Computed values

silicon vacancy defect on the Si-terminated (111) surface of TiSi<sub>2</sub> (Strukturbericht C54), top atoms shifted to the lowest form found in the cut's own cell, with a the shortest axis and c the longest by RPBE + transition-state theory with r2SCAN vibrations (remark: the same calculation in r2SCAN missed its lab check on pure metals' adatoms; its lowest form is 2 × Si vacancy plus Si adatom; a lower path may exist; a lower form of the defect may exist; the path runs obliquely to this direction) → log10 D<sub>defect</sub> (cm²/s) at 300 °C, ∥ [-110] -9.8, log10(δD_s / cm³ s⁻¹) at 100 °C along [-110], stoichiometric crystal -28.4, log10(δD_s / cm³ s⁻¹) at 300 °C along [-110], stoichiometric crystal -22.1, log10(δD_s / cm³ s⁻¹) at 400 °C along [-110], stoichiometric crystal -20.4
InGaZnO<sub>4</sub> in a low-density amorphous state at 4.75 g/cm³, In atom (bonded to 5 O; 3.96 Å from the defect) at an O vacancy (charge 0; the missing O was bonded to 2 In and 1 Ga; nearest metals Ga at 1.6 Å, In at 1.8 Å, In at 2.4 Å, Ga at 3.4 Å and In at 3.6 Å) by LAK on r2SCAN geometries (remark: such values missed their lab check, which had only other elements; a learned potential made the glass) → C_Q(¹¹⁵In) 227 MHz
Al<sub>2</sub>O<sub>3</sub> (amorphous, 7.2 surface OH per nm²), O atom (in CH3O3S; bonded to S; accepting an H bond from O; one of 2 alike) of reacted MeSO3H (split into CH3O3S (on Al) and H (on O)), surface concentration Γ = 0.90 nm⁻² by r2SCAN ΔSCF on r2SCAN+rVV10 geometries (remark: not checked against measurements; one small patch, and a learned potential made the glass; the surface is metastable, as it has a lower form; other products may be lower) → O 1s XPS chemical shift from O bound to S in gas-phase methanesulfonic acid (MSA) -1.00 eV, initial-state part of the O 1s shift (relative to O bonded to S in gaseous MeSO3H) 0.07 eV, final-state (screening) part of the O 1s shift (relative to O bonded to S in gaseous MeSO3H) -1.07 eV
reaction Al(CH3CH(CH2)CH3)2(EtCp)* → Al(CH3CH(CH2)CH3)2* + (EtCp)* on Al/Ir-terminated IrAl(110) by r2SCAN+rVV10//rev-vdW-DF2 (remark: this method puts whole depositions too far uphill) → reaction energy with each species adsorbed separately 0.03 eV
wet chemical oxidation of the Si-Si bond in silicon (cluster model Si(SiH<sub>3</sub>)<sub>2</sub>F-SiH<sub>3</sub>) by aqueous HO<sub>2</sub>⁻, with 3 extra water molecules treated explicitly, 1 mol L⁻¹ etchant, oxidation via a multistep mechanism by ωB97M-V/SMD//B3LYP-D4 (remark: this method missed its lab check) → electronic energy of the pre-reaction complex with respect to the separated reactants -39.3 kJ mol⁻¹, relative electronic energy of the first intermediate (adduct, separated reactants = 0) -47.2 kJ mol⁻¹, electronic energy of the second transition state relative to the separated reactants (Si-O forms and Si-O breaks) -44.5 kJ/mol, electronic energy of the second intermediate relative to the separated reactants (with the bond whole) -57.9 kJ/mol, electronic energy of the third transition state relative to the separated reactants (Si-O forms and Si-O breaks) -48.4 kJ/mol, electronic energy of the adduct (third intermediate) referenced to the infinitely separated reactants -94.2 kJ mol⁻¹
gas-phase reaction MoOCl4 + SiH4 → Mo(O)HCl3 + SiH3Cl by ωB97M(2)//PBE0-D3(BJ) (remark: not checked against measurements) → enthalpy of activation at 298 K (one step, relative to separated reactants) 74.1 kJ mol⁻¹
a free-standing (100) film of 3 cation layers cut from antipolar orthorhombic (Pbca) Hf0.5Zr0.5O2, indexed on a 10.0 × 5.2 × 5.1 Å cell, Hf and Zr in alternate planes, bare by r2SCAN+rVV10 (remark: not checked against measurements; it may have no barrier to the lower form; only metastable; the k-mesh can miss a band edge) → ionization potential (IP) at the face with the higher vacuum level 7.34 eV, E<sub>vac</sub> − E<sub>VBM</sub> at the surface with the lower E<sub>vac</sub> 7.13 eV, electron affinity E<sub>ea</sub> of the termination with the higher vacuum energy 3.44 eV, electron affinity relative to the lower of the film's two vacuum levels 3.23 eV, calculated band gap E<sub>g</sub> (counting any surface states) 3.90 eV
Ge4Se3S (P-1), C on S's site, an ordered alloy by r2SCAN+rVV10 with HSE06 band edges (remark: a further charge may be stable) → highest stable charge state 0.00 e, minimum stable charge state -2 e
the gas-phase protolysis Rh(CH2CHCH2)3 + HCOOH → Rh(CH2CHCH2)2(HCOO) + CH3CHCH2 by PW6B95-D3(BJ)//ωB97X-D3(BJ) (remark: the same calculation in ωB97M-V missed its lab check on transition metals' reaction enthalpies) → Δ<sub>r</sub>H(298 K) -44.6 kJ mol⁻¹
isolated neutral B–Cd atom pair, lowest-lying state found, unrestricted orbitals by scalar-relativistic PBE0 (remark: unlike r2SCAN's) → net number of unpaired electrons at 0.35 Å 1, net number of unpaired electrons at 0.9 Å 1, net number of unpaired electrons at 1.6 Å 1
clean TiN(100) surface, surface Ti atom (bonded to 5 N, and to O of the adsorbate; 0.1 Å below the adsorbate-free surface's top heavy atom; one of 2 alike) beside reacted CF3COOH (split into C2F3O2 (on Ti) and H (on N)), surface concentration Γ = 0.86 nm⁻² by RPBE ΔSCF on r2SCAN+rVV10 geometries (remark: its lab check passed, but had no case like this; other products may be lower) → XPS chemical shift of Ti 2p3/2 from the substrate component 0.18 eV
gaseous RhF2Cl, name: chlorodifluororhodium by B2GP-PLYP-D3(BJ)//ωB97X-D3(BJ) (remark: not checked against measurements; a ground state's spin is unsure) → electron affinity E(optimized neutral) − E(optimized anion) 3.61 eV, vertical detachment energy (VDE) of the anion 4.03 eV
Cl* on Si-terminated NiSi<sub>2</sub>(111) (* = surface-bound atom) by rev-vdW-DF2 (remark: this method missed its lab check on binding energies) → harmonic ΔG<sub>ads</sub> at 200 °C, 10 Pa -2.60 eV, harmonic ΔG<sub>ads</sub> at 300 °C, 10 Pa -2.40 eV, harmonic ΔG<sub>ads</sub> at 400 °C, 10 Pa -2.20 eV
Si, point defect Mo<sub>Si</sub>, M<sub>tot</sub> = 2 μ_B at q = 0, M<sub>tot</sub> = 1 μ_B at q = -1 by HSE06 (remark: such values missed their lab check) → lattice relaxation energy in charge state 0, starting from the relaxed structure of charge state -1 0.06 eV, electron–phonon coupling strength (Huang–Rhys factor) in charge state 0, from the geometry of charge state -1 1.8, effective harmonic phonon energy of the q = 0 potential energy curve in the 0/-1 configuration coordinate diagram 35 meV, lattice relaxation energy in charge state -1, starting from the relaxed structure of charge state 0 0.06 eV, electron–phonon coupling strength (Huang–Rhys factor) in charge state -1, from the geometry of charge state 0 1.8, effective harmonic phonon energy of the q = -1 potential energy curve in the 0/-1 configuration coordinate diagram 35 meV
CH<sub>3</sub>C(CH<sub>2</sub>)OH* → CH<sub>3</sub>C(CH)OH* + H* on Ni(111) by r2SCAN+rVV10//rev-vdW-DF2 (remark: the same calculation in rev-vdW-DF2 missed its lab check) → barrier height from the adsorbed reactant to the transition state 0.41 eV, E<sub>a</sub>,app (from the gas-phase reactant) -0.87 eV
amorphous In-Ga-Zn-O (In:Ga:Zn = 1:1:2), O atom (bonded to 1 Ga and 3 Zn; 2.71 Å from the defect) at interstitial H (charge -1; as a hydroxyl; nearest metals Zn at 2.3 Å, Zn at 2.4 Å, In at 2.5 Å, Ga at 2.6 Å and Ga at 2.8 Å) by r²SCAN (remark: such values missed their lab check; a learned potential made the glass; it may ionize in a larger cell; metals trap two of the electrons, and in HSE06 such forms are almost never as stable as charge +1) → ¹⁷O quadrupolar coupling constant C_Q -2.94 MHz, η<sub>Q</sub> 0.50